Calculated properties

PET-MAD-S 1.6+D3(BJ) (machine-learned potential) run on cadmoselite (cadmium selenide), at 1.5 GPa finished: Tr(κL)/3 at 300 K = 5.054 W/mK, in-plane (⊥ c) lattice thermal conductivity at 300 K = 4.827 W/mK, lattice thermal conductivity κL along c at 300 K = 5.508 W/mK, orientation-averaged phonon thermal conductivity at 300 K for isotopically pure material = 5.178 W/mK [experimental value: CdSe (P63mc) at ambient pressure: thermal conductivity = 0.063 W/(cm K), or 6.3 W/(m K) (300 K); CdSe (hexagonal, P63mc): thermal conductivity = 6.9 W/(m K) (single crystal, along c, undoped); CdSe (hexagonal, point group 6mm, P63mc) at ambient pressure: thermal conductivity = 6.2 W/(m K) (single crystal, in the basal plane, 293 K)]
PBEsol run on C (Fd-3m), at 15 GPa finished: Tr(κL)/3 at 300 K = 2709 W/mK, orientation-averaged phonon thermal conductivity at 300 K for isotopically pure material = 3664 W/mK [experimental value: C (diamond, Fd-3m) at ambient pressure: thermal conductivity = 2000 W/(m K)]
PET-OMat-S (machine-learned potential) run on zirconium dioxide (P42/nmc) finished: Tr(κL)/3 at 300 K = 3.756 W/mK, in-plane (⊥ c) lattice thermal conductivity at 300 K = 4.052 W/mK, lattice thermal conductivity κL along c at 300 K = 3.164 W/mK, orientation-averaged phonon thermal conductivity at 300 K for isotopically pure material = 3.764 W/mK [experimental value: thermal conductivity = 2.3 W/(m K) (TZP ceramic), thermal conductivity = 3 W/(m K) (tetragonal, ceramic, yttria-stabilised (Y-TZP))]
PET-OMAD-S (machine-learned potential) run on TiSi2C3 (I-4m2), +1% biaxial strain in the (001) plane finished: Tr(κL)/3 at 300 K = 113.0 W/mK, in-plane (⊥ c) lattice thermal conductivity at 300 K = 137.8 W/mK, orientation-averaged phonon thermal conductivity at 300 K for isotopically pure material = 125.8 W/mK
PET-OMat-S (machine-learned potential) run on 3R-copper gallium oxide, biaxial ε∥ = -1.2%, (0001) plane finished: Tr(κL)/3 at 300 K = 20.84 W/mK, in-plane (⊥ c) lattice thermal conductivity at 300 K = 15.43 W/mK, lattice thermal conductivity κL along c at 300 K = 31.66 W/mK, orientation-averaged phonon thermal conductivity at 300 K for isotopically pure material = 21.17 W/mK
PET-MAD-S 1.6+D3(BJ) (machine-learned potential) run on CdCl2 (R-3m) finished: Tr(κL)/3 at 300 K = 2.641 W/mK, in-plane (⊥ c) lattice thermal conductivity at 300 K = 3.424 W/mK, lattice thermal conductivity κL along c at 300 K = 1.074 W/mK, orientation-averaged phonon thermal conductivity at 300 K for isotopically pure material = 2.662 W/mK
PET-OMAD-S (machine-learned potential) run on GaBPSb (P3m1) (remark: doubtful) finished: Tr(κL)/3 at 300 K = 50.12 W/mK, in-plane (⊥ c) lattice thermal conductivity at 300 K = 56.28 W/mK, lattice thermal conductivity κL along c at 300 K = 37.80 W/mK, orientation-averaged phonon thermal conductivity at 300 K for isotopically pure material = 52.37 W/mK
PET-OMAD-S+D3(BJ) (machine-learned potential) run on CaZn2As2 (P-3m1), at 2 GPa finished: Tr(κL)/3 at 300 K = 6.174 W/mK, in-plane (⊥ c) lattice thermal conductivity at 300 K = 6.873 W/mK, lattice thermal conductivity κL along c at 300 K = 4.776 W/mK, orientation-averaged phonon thermal conductivity at 300 K for isotopically pure material = 6.250 W/mK